Calculated properties

formula  case  functional  remark  result
α-cristobalite SiO2(101), θ(F) = 4.9 nm⁻²  ligand transfer F* + SiHCl(CH3)2 → Cl* + SiHF(CH3)2, which hands Cl to a top Si atom (originally bonded to 3 O and 1 F), 1.63 nm² slab cell  HSE06-D3(BJ)//r2SCAN+rVV10  r2SCAN+rVV10 missed its lab check on barriers  activation barrier (from the adsorbed state) 1.92 eV; transition-state energy (relative to the separated reactants) 1.47 eV; reverse barrier (from the adsorbed products) 1.66 eV; overall barrier (largest rise from any state to a later one, desorption included) 1.92 eV
otherwise clean Si(001)-2×1, strained by +3.0% in its plane  reaction PH2* → PH* + H* (decomposition of an adsorbed fragment; the group's H moves to a surface Si atom that is two bonds from its site, and its P atom bonds to a surface Si atom that is two bonds from its site) at the two atoms of one dimer (Si-PH2 and Si-H), 2.51 nm² cell  r2SCAN+rVV10  this method missed its lab check on barriers; a bare dimer is flat rather than buckled in some state; a spin crossing wasn't calculated; on this stretched face a flat dimer may be lower  activation barrier (from the start of the path) 0.82 eV; overall barrier (largest rise from any state to a later one) 0.82 eV